Computed values

We ran B2GP-PLYP-D3(BJ)//ωB97X-D3(BJ) on the gas-phase dissociative ionization e⁻ + RuCpMe(CO) → RuMe(CO)⁺ + Cp + 2 e⁻ (remark: not checked against measurements) and found that its thermochemical threshold at 0 K is 11.66 eV.

When ZrAu₄ (Pnma, No. 62) (after r2SCAN structural relaxation, unit cell with b < a < c) is calculated with r2SCAN + Boltzmann transport with a constant mean free path (remark: this method missed its lab check), the weak-field ordinary Hall coefficient at 295 K with the magnetic field along the a axis is -4.23 ×10⁻¹⁰ m³/C, the initial slope dρ_H/dB of the ordinary Hall resistivity for B ∥ b at 295 K (negative if electron-like) is -0.350 ×10⁻¹⁰ m³/C, the low-field ordinary R_H (295 K, H ∥ c) is -1.19 ×10⁻¹⁰ m³/C and the ordinary Hall effect (OHE) coefficient averaged over orientations at 295 K (weak field, negative for electrons) is -1.92 ×10⁻¹⁰ m³/C.

We ran r2SCAN-D4//ωB97X-D3(BJ) on the gas-phase reaction SiHCl₃ + CH₃CH(CH₃)OH → SiHCl₂OCH(CH₃)₂ + HCl and found that its heat of reaction ΔH at 298 K is -28.2 kJ mol⁻¹.

When the fourth transition state in the aqueous cleavage of the Si-O bond of SiF3-OSiH3 (a cluster model of SiO2) by water (helped by NH4⁺) (3 further explicit waters, etchant at 1 mol/L, associative path; at this point: Si-O breaks) is calculated with B3LYP-D4/C-PCM, the Si–O_LG distance (LG: leaving group) is 2.497 Å and the modulus of the imaginary frequency ω_i is 46 cm^-1.

We ran transition-state theory on ωB97M-V//r2SCAN+rVV10 on bis(ethylcyclopentadienyl)ruthenium adsorbed on a full inhibitor layer of acetylacetone (enol) (bound by Hacac + NH2* → C5H7O2* + NH3; 3.4 per nm²) on amorphous Si₃N₄ surface with 4.3 NH₂ nm⁻² and 4.3 NH nm⁻² (1.16 nm² supercell) (remark: not checked against measurements; one patch of a glass that a learned potential made; the slab has a lower form; with estimated vibrations) and found that its Arrhenius activation energy of molecular desorption at 250 °C is 0.78 eV, its log10[k_des,mol (s⁻¹)] at 150 °C is 9.0, its log10[k_des,mol (s⁻¹)] at 250 °C is 10.8 and its log10[k_des,mol (s⁻¹)] at 350 °C is 12.0.

We ran rev-vdW-DF2 on the reaction NH* + O* → OH* + N* on Sc/Si-terminated ScSi(010) (axes c < a < b) (remark: not checked against measurements; the program warned about an electronic state) and found that its Δ_rE for separately adsorbed species is 0.22 eV.

We ran HSE06 ΔSCF on r2SCAN+rVV10 geometries on a surface Al atom (bonded to F and 4 O; 2.0 Å below the surface's top heavy atom) of a-Al₂O₃ (7.2 F/nm²) (remark: its lab check passed, but had no case like this; one small patch, and a learned potential made the glass; the surface is metastable, as it has a lower form) and found that its ΔBE(Al 2p3/2) vs. the substrate peak is 0.90 eV.

We ran RPBE on H bound to a monovacancy in Co (Fm-3m, No. 225) (FM, H coordinated by 5 Co) and found that its vacancy trapping energy of interstitial hydrogen neglecting zero-point energy (positive when trapping is favorable) is 0.24 eV and its E_bind(H_i–vacancy) incl. ZPE (attraction positive) is 0.26 eV.

When the reaction [C2H6N]* + Ru(tmm)(CO)3 → [C2H6N]Ru(tmm)(CO)2* + CO (Ru(tmm)(CO)3 = tricarbonyl(trimethylenemethane)ruthenium) at a full inhibitor layer of bis(dimethylamino)dimethylsilane (bound by SiMe2(NMe2)2 → SiC4H12N* + C2H6N*; 1.3 per nm²) on bare C54-TiSi2(001) (1.57 nm² cell, gas at 10 Pa) is calculated with transition-state theory on rev-vdW-DF2//r2SCAN+rVV10 (remark: not checked against measurements; a higher saddle may lie on the way; from a constrained structure, not a true saddle; the constraint may raise the top; the slab has a lower form; the true top may be higher; with estimated vibrations), the log10(r_net / s⁻¹) per site at 150 °C, competing reactions neglected is -33.0, the log10(r_net / s⁻¹) per site at 250 °C, competing reactions neglected is -27.1 and the log10(r_net / s⁻¹) per site at 350 °C, competing reactions neglected is -23.1.

We ran PBE0-D3(BJ)/SMD//B3LYP-D4 on the aqueous reaction H2O + H14OSi9 (SMILES O[Si]12[SiH2][SiH]3[SiH2][SiH]([SiH2][SiH]1[SiH2]3)[SiH2]2) → H16O2Si9 (SMILES O[Si]1(O)[SiH2][SiH]2[SiH2][SiH2][SiH2][SiH]([SiH2]2)[SiH2]1) (solutes in molecular (undissociated) form, 1 M in pure water, implicit solvation only) (remark: checked against only a few measurements) and found that its Gibbs free energy change for the reaction at 25 °C is -55.6 kJ mol⁻¹.

We ran HSE06-D3(BJ)//r2SCAN+rVV10 on the etch step (*Si)SiBr3 + H2O(g) → *SiH + SiBr3(OH)(g) (H2O breaking the last Si-Si back bond) on slab of Si(111) whose top-layer atoms are each capped with one H (1.15 nm² surface cell) (remark: its k-points omit Γ, so the gap may be too wide) and found that its E_LUMO of the reacted slab (E_vac = 0, any gas product removed) is -3.42 eV.

We ran PBE0-D3(BJ)//ωB97X-D3(BJ) on the gas-phase dissociation Si(iBu)F3 → SiF3 + iBu (remark: not checked against measurements) and found that its bond dissociation energy at 0 K is 4.06 eV.

We ran PBE0-D3(BJ) on gaseous GeMe2(NH2)2 and found that its dipole moment μ is 1.11 D, its highest occupied molecular orbital (HOMO) energy is -6.66 eV, its calculated HOMO-LUMO separation is 6.23 eV, its zero-point vibrational energy is 328.1 kJ mol⁻¹, its molar entropy under standard conditions of pressure, 298 K is 384 J/(mol K) and its harmonic frequency of the strongest IR band is 531 cm^-1.

When the α-PbO₂ phase of TiO₂ with 5 tin in place of titanium per 8 formula units (single quasirandom configuration, fully relaxed at zero pressure) is calculated with DFT-PBEsol (remark: the same calculation in r2SCAN+rVV10 missed its lab check; these methods wrongly put other TiO2 phases below rutile; the α-PbO2-type cell's phonons weren't tested), the ΔE vs. rutile is -4.7 meV per formula unit.

When a Zn atom (bonded to 5 O at 1.96 to 2.34 Å) in amorphous In-Ga-Zn-O (In:Ga:Zn = 4:2:3) (pristine, quenched model 2) is calculated with LAK on r2SCAN geometries (remark: such values missed their lab check; a learned potential made the glass), the ⁶⁷Zn C_Q is -14.3 MHz.

We ran r2SCAN-D4//ωB97X-D3(BJ) on the gas-phase dissociative electron attachment e⁻ + InH3(OMe2) → InH2(OMe2)⁻ (as loosely held pieces) + H (remark: not checked against measurements) and found that its thermochemical threshold at 0 K is 1.98 eV.